Computed values

Calculations on Ti4N2PSb [P-6m2] with HSE06 yield a density of states N(E) averaged over approximately EF ± 0.4 eV of 0.404 states/eV per atom.
With r²SCAN+rVV10, we obtain for hafnium-site niobium (Nb_Hf) (13-fold site) in Hf6RhSn2 [P-62m] (1 of 18 replaced) a density of states N(E) averaged over approximately EF ± 0.4 eV of 0.701 states/eV per atom.
Calculations on a neutral gallium vacancy defect (v_Ga) in Sr6RhGa2 [P31m] (27 atoms/cell) with PBEsol yield a density of states N(E) averaged over approximately EF ± 0.4 eV of 0.780 states/eV per atom.
With PBEsol, we obtain for Cd substituting for In in CoNi2InSb [P-6m2] (1 in 6) a density of states N(E) averaged over approximately EF ± 0.4 eV of 0.840 states/eV per atom.
With r²SCAN+rVV10+SOC, we obtain for a neutral Zr vacancy (12-fold site) in Zr3Ni4Si4 [Immm] (33-atom cell) a density of states N(E) averaged over approximately EF ± 0.4 eV of 0.486 states/eV per atom.
With r²SCAN+D4, we obtain for carbon-site boron (B_C) (site 3 of 7) in SiC [Cm] (x_B = 14.3%) a density of states N(E) averaged over approximately EF ± 0.4 eV of 0.125 states/eV per atom.
With BEEF-vdW, we obtain for Ba substituting for Ca in CaTi2O4 [Cmcm] (1 in 6) a density of states N(E) averaged over approximately EF ± 0.4 eV of 0.447 states/eV per atom.
Calculations on Fe [P6/mmm] with HSE06 yield a density of states N(E) averaged over approximately EF ± 0.4 eV of 0.406 states/eV per atom, an electron spin polarization in an energy window around EF of -45.42 % and a largest single-site spin moment (m_max) of 3.282 μB. In experiments on Fe (γ (fcc), Fm-3m), the ordered moment is 0.7 μB (for Fe, approximate, metastable γ-Fe at low temperature).